Calculations on a two-dimensional crystal of Sn$_2$O$_3$ (tin sesquioxide) (C2/m) (1-layer slab) with r2SCAN+D3(BJ)-ATM (remark: doubtful) yield an electron effective mass of 0.83 electron masses.